Simulation summary

With HSE06 ΔSCF on r2SCAN geometries, we obtain for an In atom (with a share of the trapped electrons; neighbours O at 2.12, 2.14 and 2.16 Å; H at 2.11 Å; nearest metal In at 2.83 Å; 2.11 Å from the defect) at an O vacancy holding one H (charge -1; as H on metal; the missing O was bonded to 2 In and 1 Ga; nearest metals Ga at 1.7 Å, In at 2.3 Å, In at 2.4 Å, Ga at 3.1 Å and In at 3.2 Å) in amorphous In-Ga-O with In:Ga = 1:1 (remark: not checked against measurements; a learned potential made the glass; metals trap two of the electrons, and in HSE06 such forms are almost never as stable as charge +1; without the cell's charged background, about 0.2 eV higher per unit of positive charge) a ΔBE(In 3d) relative to the In mean in the defect-free film of -0.17 eV. With HSE06 on r2SCAN+rVV10 geometries, we obtain for t-Hf0.5Zr0.5O2:B (P42/nmc) with 12.5% B on the cation sublattice and 3.12% charge-compensating V_O on the O sublattice (unstressed, disorder represented by a single Hf14Zr14B4O62 quasirandom cell) (remark: not checked against measurements; the tetragonal cell is distorted, and is tetragonal only on average) a theoretical energy band gap (counting any defect levels) of 4.7 eV. With r2SCAN with HSE06 band edges, we obtain for interstitial Ag in ZrO2 (Pca21) (remark: a lower state may be missing; the carriers may be the host's own) a zero-phonon line for hole capture in charge state -1 of 4.02 eV, a Franck–Condon shift for hole capture at charge -1 of 0.86 eV, an average phonon energy ⟨ħω⟩ for hole trapping at a defect of charge -1 of 64 meV, a lower bound on the HR factor for hole capture at charge -1 of 13.5, a classical energy barrier for hole capture by multiphonon emission at charge -1 of 2.92 eV and a PL band width W(300 K) for hole capture by the -1 state of 0.60 eV. With CCSD(T)//ωB97X-D3(BJ), we obtain for the reaction GeCl3(OH)(g) + e⁻ → GeCl2(OH)⁺(g) + Cl(g) + 2e⁻ (remark: not checked against measurements) a 0 K thermochemical threshold energy of 12.12 eV. Calculations on Co_6 on Ru(0001)-(2×2)-O (0.25 ML, hcp sites) (most stable configuration found, no reaction with the surface) with r2SCAN+rVV10 (remark: this method missed its lab check; a much lower form may have been missed; a larger cell may hold a lower, longer shape; rests on an intact structure that is metastable against reacting with the surface; the slab's magnetism may be an artefact) yield a binding energy per atom relative to isolated adatoms (positive = bound) of 0.58 eV, a detachment energy of one atom to an isolated adatom of 0.60 eV, an average energy per atom needed to remove all atoms of the cluster from the surface to vacuum as free atoms of 4.00 eV, a fragmentation energy, N → 4 + 2 atoms, both fragments adsorbed of 0.51 eV and a fragmentation energy, N → 3 + 3 atoms, both fragments adsorbed of -0.07 eV. With DFT-r2SCAN, we obtain for an O atom (neighbours Zn at 1.89 Å (which has 4 O), Zn at 1.95 Å (5 O), In at 2.02 Å (5 O); 3.09 Å from the defect) at an O vacancy (charge +2; the missing O was bonded to 1 In, 1 Ga and 2 Zn; nearest metals In at 2.4 Å, Zn at 2.4 Å, Ga at 2.6 Å, Zn at 3.0 Å and Zn at 3.2 Å) in amorphous InGaZnO4 quenched at 270 K/ps (remark: such values missed their lab check; a learned potential made the glass) a ¹⁷O C_Q of 3.84 MHz and an asymmetry ηQ of the quadrupole coupling tensor of 0.66. With rev-vdW-DF2 on r2SCAN+rVV10 geometries, we obtain for one HF molecule in Si32P4O74 model of phosphosilicate glass with one phosphorus atom per eight silicon atoms (diffusion bottleneck of a single cell, in an Si7O7 ring, centered 2.52 Å from the closest atom of the guest-free glass, closest contact d(H–O) = 1.80 Å) (remark: not checked against measurements; the glass is a bond-switching model) an activation energy for permeation, from the gas phase to the top of the easiest path through the glass of -0.18 eV and an energy barrier for diffusion along the easiest path through the glass (highest point minus lowest-energy site) of 0.50 eV. Calculations on gaseous Mg(allyl)2 (name: bis(allyl)magnesium) with ωB97M-V without VV10//ωB97X-D3(BJ) (remark: not checked against measurements) yield a mean static electronic polarizability volume α′ of 15.5 Å^3. With PBE0-D3(BJ)//ωB97X-D3(BJ), we obtain for the gas-phase reaction e + VS → V⁺ + S + 2e (remark: not checked against measurements) a 0 K thermochemical threshold energy of 11.07 eV. With DFT-r2SCAN, we obtain for a near-interface oxygen vacancy at Al2O3/4H-SiC(0001) (Al2O3/4H-SiC interface #1 (Si-face, (0001)), 2.9 Å on the amorphous Al2O3 side, bonded to 3 Al) (remark: one site in one model; shallow levels aren't counted; includes a wider rearrangement of the stack; a lower structure may be missing) a lowest-formation-energy charge state with the Fermi level at the valence band edge of 4H-SiC of 2 e and a lowest-formation-energy charge state at the 4H-SiC conduction band minimum of 0.00 e. Calculations on polar orthorhombic (Pca21) HfO2 with Mg on 6.25% of the cation sites and compensating vacancies on 3.12% of the O sites (stress-free, one quasi-random Hf30Mg2O62 cell, single domain, axis 1 the long one and 3 along the polarization as counted from fluorite) with DFT-r2SCAN (remark: not checked against measurements) yield an elastic tensor component C44 of 81 GPa, an elastic tensor component C55 of 80 GPa and an elastic tensor component C66 of 109 GPa. With CCSD(T)//ωB97X-D3(BJ), we obtain for the gas-phase dissociative electron attachment e⁻ + BCl2(NHMe) → BCl2⁻ + NHMe (remark: not checked against measurements) a 0 K thermochemical threshold energy of 4.18 eV. With DD-r2SCAN, we obtain for interstitial O in baddeleyite-type HfO2 (net spin moment: 0 μB for charge +2, 1 μB for charge +1) a (2+/1+) CTL above the VBM of 1.19 eV and a (2+/1+) CTL below the CBM of 5.39 eV. Calculations on a Zn atom (neighbours O at 1.92, 1.97, 1.97 and 2.22 Å; nearest metal Zn at 2.59 Å; 3.13 Å from the defect) at interstitial H (charge +1; as a hydroxyl; nearest metals Zn at 2.5 Å, Zn at 2.5 Å, In at 2.7 Å, In at 2.9 Å and Zn at 3.1 Å) in amorphous In-Zn-O with In:Zn = 1:2 with DFT-r2SCAN (remark: such values missed their lab check; a learned potential made the glass; includes a lasting rearrangement of the glass) yield a C_Q (e²qQ/h) of ⁶⁷Zn of 25.8 MHz and an asymmetry ηQ of the quadrupole coupling tensor of 0.77. With r2SCAN+rVV10, we obtain for Ir(111) with adsorbed CF3COOH and no other surface species or termination layer (adsorbed without dissociation, 0.98/nm²) a shortest interfacial O-Ir bond, adsorbate O to substrate Ir of 2.05 Å, a shortest interfacial C-Ir bond, adsorbate C to substrate Ir of 2.10 Å, a largest change in C–O bond distance upon adsorption of 0.179 Å, a largest change in C–F bond distance upon adsorption of 0.010 Å and a largest C-C bond length change upon adsorption of -0.007 Å. With r2SCAN+rVV10//rev-vdW-DF2, we obtain for Al(CH3)Cl* dissociation into AlCl* and CH3* on W(110) (remark: this method puts whole depositions too far uphill; a bond is so stretched that an adsorbate may be little more than its pieces) a reaction energy with each species adsorbed separately of -0.36 eV. With r2SCAN with semicore states, we obtain for the 18 Ga atoms in amorphous indium gallium zinc oxide with an atomic ratio of In:Ga:Zn = 2:1:1 (melt-quench model no. 2, without defects) (remark: such values missed their lab check; a learned potential made the glass) an absolute gallium-71 quadrupolar coupling C_Q averaged over all gallium atoms of 17.1 MHz, a mean absolute ⁷¹Ga quadrupolar coupling constant C_Q over the 12 sites coordinated by 4 O atoms of 18.6 MHz and a mean absolute ⁷¹Ga quadrupolar coupling constant C_Q over the 6 sites coordinated by 5 O atoms of 14.1 MHz. With rev-vdW-DF2, we obtain for In in place of one Si atom 1.5 Å below the Si-terminated IrSi(011) surface (axes b < a < c) (remark: this method missed its lab check on pure metals; metastable, as the impurity lies lower away from the site; reference state: a whole plane shifted sideways, so it may depend on the slab's size) a segregation energy ΔE_seg referenced to a like site 4.5 Å beneath the surface (negative values favour this site) of 0.16 eV. With ωB97M-V//PBE0-D3(BJ), we obtain for the gas-phase reaction HfCl3(NHiPr) → HfCl3(NH2) + propene (remark: not checked against measurements) an enthalpy of activation at 298 K (one step) of 292.7 kJ/mol, an activation Gibbs energy ΔG‡ at 298 K and 1 bar for a single step of 288 kJ/mol, an activation Gibbs energy ΔG‡ at 500 K and 1 bar for a single step of 284 kJ/mol and an activation Gibbs energy ΔG‡ at 700 K and 1 bar for a single step of 280 kJ/mol. With DFT-r2SCAN, we obtain for a Zn atom (bonded to 4 O; 3.76 Å from the defect) at an O vacancy holding two H (charge 0; as two H on metals; the missing O was bonded to 3 In; nearest metals In at 2.0 Å, In at 2.3 Å, In at 2.8 Å, Zn at 3.5 Å and Zn at 3.6 Å) in amorphous In-Zn-O with In:Zn = 1:5 (remark: such values missed their lab check; a learned potential made the glass) a C_Q (e²qQ/h) of ⁶⁷Zn of -20.1 MHz and an asymmetry ηQ of the quadrupole coupling tensor of 0.36. Calculations on HfMo2 (No. 227) (r²SCAN geometry) with r2SCAN + SOC + Boltzmann transport with a constant relaxation time (remark: the same calculation in r2SCAN missed its lab check on Hall coefficients for a constant mean free path) yield an ordinary RH at 295 K (low-field limit, negative if electron-like) of 1.04 ×10⁻¹⁰ m³/C. Calculations on the reaction Si2H6(g) → SiH3* + SiH3* (dissociative adsorption; SiH3 goes to the Si atom and SiH3 to the Ga atom) at the two atoms of one dimer (bare Si and bare Ga) on otherwise hydrogen-terminated Si(001) 2x1 surface (A = 2.36 nm² per surface cell) with transition-state theory on RPBE//r2SCAN+rVV10 (remark: r2SCAN+rVV10 missed its lab check on barriers) yield a log10 r (r in s⁻¹ per free site), from the gas phase at 1 Torr and 400 °C of -3.5, a log10 r (r in s⁻¹ per free site), from the gas phase at 1 Torr and 600 °C of -2.1, a log10 r (r in s⁻¹ per free site), from the gas phase at 1 Torr and 800 °C of -1.2 and a log10 r (r in s⁻¹ per free site), from the gas phase at 1 Torr and 1000 °C of -0.5. With r2SCAN+rVV10, we obtain for one H2O molecule in a-SiOₓ (x = 1.5, Si44O66 model) (transition state with closest guest–host pair H···O at 1.76 Å, in one cell's bottleneck, bounded by a ring of 10 Si plus 9 O and centred 2.52 Å from the nearest atom of the glass without the guest) (remark: the glass is a bond-switching model) a harmonic wavenumber ν̃ of the 7th highest guest mode in a rigid glass matrix of 230 cm⁻¹ and a harmonic wavenumber ν̃ of the 8th highest guest mode in a rigid glass matrix of 180 cm⁻¹. With ωB97M-V//r2SCAN+rVV10, we obtain for SiCl4 adsorbed on Cl-terminated Si(111), with one Cl on each top Si atom (adsorbed without dissociation, 0.87/nm²) (remark: not checked against measurements) an E_ads (negative for stable adsorption) of -0.35 eV. Calculations on the IrH(CO)2⁺ + CO + 2e⁻ channel in electron ionization of gas-phase IrH(CO)3 with r2SCAN-D4//ωB97X-D3(BJ) (remark: not checked against measurements) yield a 0 K thermochemical threshold energy of 10.51 eV. Calculations on an O atom (bonded to 2 Al at 1.77 to 1.79 Å and 2 In at 2.23 to 2.46 Å; 4.4 Å from the defect's centre; at the interface) at an O vacancy (charge +2; 1.2 Å into the amorphous Al2O3 from the interface) in a stack of amorphous Al2O3 on bixbyite In2O3(001) with PBEsol ΔSCF on HSE06 geometries (remark: atoms' shifts narrowly missed their lab check; one small model of the interface; not converged with the cell's size) yield a XPS binding-energy shift of O 1s from the same atom's defect-free value of 1.58 eV and an initial-state contribution to the O 1s core-level shift relative to the same atom without the defect of 1.36 eV. Calculations on the reaction O-H* + TiCl4 → O-TiCl3* + HCl on amorphous Al2O3 with 7.2 OH per nm² (1.11 nm² cell) with r2SCAN+rVV10 (remark: this method missed its lab check on barriers; one patch of a glass that a learned potential made; other bonds change too; the slab has a lower form) yield an energy barrier with respect to the adsorbed state of 0.49 eV and a saddle-point energy relative to the isolated reactants of -1.10 eV. With transition-state theory on optB88-vdW//r2SCAN+rVV10, we obtain for the reaction O-H* + Si3H8 → O-SiH(SiH3)2* + H2 on model SiOCH: methylated a-SiO2, 2.8 Si-CH3 nm⁻², 1.4 OH nm⁻² (supercell area 1.45 nm², p_gas = 10 Pa) (remark: r2SCAN+rVV10 missed its lab check on sticking probabilities; one patch of a glass that a learned potential made; the slab may have a lower form) a base-10 logarithm of the per-site net rate in s⁻¹ at 150 °C, assuming no competing reactions of -11.3, a base-10 logarithm of the per-site net rate in s⁻¹ at 250 °C, assuming no competing reactions of -9.2, a base-10 logarithm of the per-site net rate in s⁻¹ at 350 °C, assuming no competing reactions of -7.8 and a base-10 logarithm of the per-site net rate in s⁻¹ at 450 °C, assuming no competing reactions of -6.8. With RPA@PBEsol//r2SCAN+rVV10, we obtain for NH3 on unpassivated MgO(100) (adsorbed without dissociation, 0.71/nm²) an E_ads (negative for stable adsorption) of -0.54 eV. With transition-state theory on rev-vdW-DF2//r2SCAN+rVV10, we obtain for the reaction Ru(tmm)(CO)3 → Ru(tmm)(CO)2* + CO* (Ru(tmm)(CO)3 = tricarbonyl(trimethylenemethane)ruthenium) at a full inhibitor layer of aniline (bound by aniline → C6H6N* + ½ H2; 4.5 per nm²), less one molecule per cell, on bare TiN(100) (1.78 nm² cell, gas at 10 Pa) (remark: not checked against measurements; from a constrained structure, not a true saddle; the product can fall back, so it assumes a further step that takes 1 s; with estimated vibrations) a base-10 logarithm of the per-site net rate in s⁻¹ at 150 °C, assuming no competing reactions of -18.1, a base-10 logarithm of the per-site net rate in s⁻¹ at 250 °C, assuming no competing reactions of -17.3 and a base-10 logarithm of the per-site net rate in s⁻¹ at 350 °C, assuming no competing reactions of -16.7. Calculations on the Zn–Te pair (neutral atoms, isolated) (lowest potential curve found, separated-atom asymptote set to zero) with scalar-relativistic Hartree-Fock (remark: not checked against measurements) yield a potential energy of interaction with the atoms 0.3 Å apart of 9502.9 eV, a potential energy of interaction with the atoms 0.35 Å apart of 6388.2 eV, a potential energy of interaction with the atoms 0.4 Å apart of 4501.8 eV, a potential energy of interaction with the atoms 0.45 Å apart of 3194.2 eV, a potential energy of interaction with the atoms 0.5 Å apart of 2275.2 eV and a potential energy of interaction with the atoms 0.6 Å apart of 1245.9 eV. Calculations on wurtzite GaN:Be (12.5% of cation sites) with compensating N vacancies (4.17% of N sites) (unstressed, disorder represented by a single Ga42Be6N46 quasirandom cell) with r2SCAN+rVV10 (remark: not checked against measurements) yield a stiffened longitudinal acoustic velocity along c of 8.13 km s⁻¹.